First-principles data

elemental silicon (Si), C(i)–Sb(Si) complex, charge +2, spin 1/2, about Cs symmetry, nucleus: Si with 4 Si at 2.33 to 2.36 Å, 3.36 Å from the atom with the most spin, mean of 2 alike by r2SCAN on HSE06 geometries (remark: the isotropic part lacks core polarization) -> isotropic ²⁹Si hyperfine coupling a -21.0 MHz, axial ²⁹Si hyperfine coupling b (A∥ = a + 2b) -5.08 MHz
beta-trisilicon tetranitride, V(N)–Ti(Si) complex, charge -3, spin 1, on the N site with 3 Si at a mean 1.74 Å, about Cs symmetry, nucleus: Si with 4 N at 1.67 to 1.77 Å, 2.95 Å from the atom with the most spin, mean of 2 alike by DFT-HSE06 (remark: the ground state is unsure; the isotropic part lacks core polarization) -> isotropic ²⁹Si hyperfine coupling a -9.07 MHz, axial ²⁹Si hyperfine coupling b (A∥ = a + 2b) 0.54 MHz
α-quartz SiO2 (P3221), interstitial N, charge 0, spin 1/2, about C1 symmetry, nucleus: Si with 4 O at 1.61 Å, 3.73 Å from the atom with the most spin by r2SCAN on HSE06 geometries (remark: the isotropic part lacks core polarization) -> isotropic ²⁹Si hyperfine coupling a -1.12 MHz, axial ²⁹Si hyperfine coupling b (A∥ = a + 2b) -0.27 MHz
sinoite (disilicon dinitride oxide), V(N)–C(N) complex, charge +3, spin 1/2, about C1 symmetry, nucleus: Si with 1 O at 1.61 Å and 3 N at 1.71 to 1.74 Å, 4.43 Å from the atom with the most spin by DFT-HSE06 (remark: the isotropic part lacks core polarization) -> isotropic ²⁹Si hyperfine coupling a -4.93 MHz, axial ²⁹Si hyperfine coupling b (A∥ = a + 2b) -0.64 MHz
4H-carborundum (No. 186), H(i)–P(C) complex, 4H polytype, charge +1, spin 1/2, on the hexagonal site of C, about Cs symmetry, nucleus: Si with 3 C at 1.85 to 1.86 Å, 1 H at 1.95 Å and 1 P at 2.16 Å, 1.95 Å from the atom with the most spin by r2SCAN on HSE06 geometries (remark: this charge is never the stable one; the isotropic part lacks core polarization) -> isotropic ²⁹Si hyperfine coupling a -64.6 MHz, axial ²⁹Si hyperfine coupling b (A∥ = a + 2b) -4.00 MHz
zinc blende Si0.5Ge0.5 (No. 216), V(Si)–P(Ge) complex, an ordered alloy, charge -1, spin 1, about C3v symmetry, nucleus: Si with 4 Ge at 2.40 to 2.43 Å, 2.43 Å from the atom with the most spin, mean of 6 alike by PBEsol on HSE06 geometries (remark: the ground state is unsure; the isotropic part lacks core polarization) -> isotropic ²⁹Si hyperfine coupling a -13.5 MHz, axial ²⁹Si hyperfine coupling b (A∥ = a + 2b) -2.87 MHz